scheelite zirconium germanate, (110) biaxial strain, ε = -1.2% by PBE+rVV10L → theoretical energy band gap 3.99 eV
B2 nickel monoaluminide, biaxially strained by +1.6% in the (111) plane, cell otherwise fixed by PET-OMat-S (machine-learned potential) → strain energy E_s 7.202 meV atom⁻¹, ⟨σ_∥⟩ (tension positive) 5.779 GPa
triclinic N2 O1 Zr2 (No. 1), -1.5% [001] uniaxial strain by CHGNet 0.3.0 (machine-learned potential) → strain energy E_s 0.894 meV atom⁻¹, longitudinal stress in uniaxial tension (+) or compression (−) -1.500 GPa
trigonal Al1 Ge1 H1 Sr1 (No. 156) by PET-OMat-S+D3(BJ) (machine-learned potential) → compression modulus 53 GPa
tetragonal Cu2 O4 Zn1 (No. 141) by MACE-MPA-0 (machine-learned potential) → average volume per atom 11.8 A^3/atom
rhombohedral Cd1 Sb2 Ti1 (No. 160) by LAK → theoretical energy band gap 0.00 eV
MnZrO3 (R3c), -3% biaxial strain in the (0001) plane, other dimensions held by r2SCAN meta-GGA → theoretical smallest valence-to-conduction band gap at the same k-point 2.580 eV
matlockite-type BaFCl by rSCAN → theoretical smallest valence-to-conduction band gap at the same k-point 5.959 eV
trigonal S1 Se1 Zn2 (No. 156), (0001) biaxial strain, ε = +2% by HSE06@PBE → theoretical energy band gap 2.52 eV
CdNiO2 (R-3m) by PET-OMat-S (machine-learned potential) → average volume per atom 11.4 A^3/atom
KLaTi2O6 (Amm2), +3.38% shear strain between [100] and [001] by PBEsol+U → theoretical energy band gap 2.49 eV
trigonal aluminum arsenate (No. 152) by HSE03 → theoretical energy band gap 5.43 eV